Calculated properties

We ran r²SCAN on the orthorhombic Ag2 Se3 Sn1(010) surface (Cmc21) (3.7 Å film) and found that its electron affinity χ is 4.2 eV.
We ran HSE06 on a neutral palladium monovacancy (V_Pd) (next to 4 Mg, 6 Pd and 2 Y) in tetragonal Mg2 Pd5 Y1 (I4/mmm) (32-atom cell) and found that its D(E) averaged from about 0.4 eV below to about 0.4 eV above E_F is 0.282 states/eV per atom.
We ran PBEsol on monoclinic Cu3 Ni2 (C2/m) and found that its total magnetic moment per atom is 0.1 Bohr magnetons per atom.
When monoclinic C2 Si1 Ta1 (Cm) is calculated with r2SCAN+SOC, the D(E) averaged from about 0.4 eV below to about 0.4 eV above E_F is 0.279 states/eV per atom.
When Hf2Zr2SO5 (P1) is calculated with PBEsol, the E_f is -2.8 eV per atom.
When Ca3NiMnO6 (R-3c) is calculated with r2SCAN0 (remark: not the ground state), the total magnetic moment per atom is 0.5 Bohr magnetons per atom.
We ran PBEsol on Cd2Hg2Mg5ZnSe10 (Pm) and found that its mean atomic volume is 27 Å^3/atom.
We ran r²SCAN on a neutral In vacancy (next to 6 In) in CaPdIn4 (P21/m) (24-atom cell) and found that its average nearest-neighbor outward relaxation at the defect site is -0.143 Å and its maximum change in position of a host atom is 0.202 Å.